Simulation summary

| Compound | Theory | Remark | Result |
|---|---|---|---|
| film of Fm-3m Ag(100) on I4/mcm RbN3(112) | r2SCAN+rVV10 | - | shortest interatomic distance across the interface 2.39 Å; interface dipole potential step ΔV 1.53 eV |
| I4/mmm Bi2O2Te(103)/F-43m VFeSb(110) heterostructure | r2SCAN+rVV10 with HSE06 band edges | - | valence-band edge of Bi2O2Te above that of VFeSb 0.509 eV; conduction-band edge of Bi2O2Te above that of VFeSb -0.735 eV |
| film of Fm-3m LaSe(100) on F-43m TiPtSn(100) | r2SCAN+rVV10 | - | shortest interatomic distance across the interface 2.84 Å; interface dipole potential step ΔV -2.10 eV |
| P-62m SrP(10-10) on P63/mmc MoSe2(0001) | r2SCAN+rVV10 with HSE06 band edges | - | valence-band edge of SrP above that of MoSe2 0.520 eV; conduction-band edge of SrP above that of MoSe2 0.255 eV |
| film of P6_3/mmc Mg(0001) on R-3m TlErS2(0001) | r2SCAN+rVV10 | this method failed a lab check: work of separation | work of separation 0.229 J/m^2 |
| film of F-43m CuCl(110) on Cmce P(010) | r2SCAN+rVV10 | - | work of separation 0.404 J/m^2; shortest interatomic distance across the interface 2.21 Å; interface dipole potential step ΔV 0.531 eV |
| Fm-3m Co2MnSi(111) on Fm-3m CoSi2(111) | r2SCAN+rVV10 | - | work of separation 6.42 J/m^2; shortest interatomic distance across the interface 2.28 Å; contact potential difference (CPD) -1.67 eV |
| AlOCl/ZrS2 heterobilayer | r2SCAN+rVV10 with HSE06 band edges | this method failed a lab check: barrier for holes | valence-band edge of ZrS2 above that of AlOCl 1.86 eV |
| R-3m RbLaS2(10-14)/I-42d CuGaS2(110) heterostructure | r2SCAN+rVV10 with HSE06 band edges | - | valence-band edge of RbLaS2 above that of CuGaS2 -1.10 eV; conduction-band edge of RbLaS2 above that of CuGaS2 0.149 eV |
| baddeleyite-structured HfO2(111) with a Cu(001) overlayer | r2SCAN+rVV10 | - | interlayer distance at the interface 1.62 Å |
| P3_121 IrGe4(10-11) on P-4m2 AlInAs2(100) [zincblende (110)] | r2SCAN+rVV10 with HSE06 band edges | this method failed a lab check: a barrier's change between two metals on one substrate | barrier height ΦBn 0.607 eV; barrier height ΦBp 0.791 eV |
| film of Pm-3m ScAl3(110) on P4_2/nmc HfO2(100), coincidence cell 2 | r2SCAN+rVV10 | - | shortest interatomic distance across the interface 1.82 Å; interface dipole potential step ΔV 1.39 eV |